{"formula": "NaLaSn2O6", "sg": "Imm2, orthorhombic", "xc": "SevenNet-0 (machine-learned potential)", "atomic volume [Å3/atom]": 13.3}
{"formula": "wurtzite ZnO", "sg": "P6_3mc, hexagonal", "xc": "r²SCAN", "computed energy gap [eV]": 1.24, "experimental value": "band gap 3.37 eV (wurtzite)"}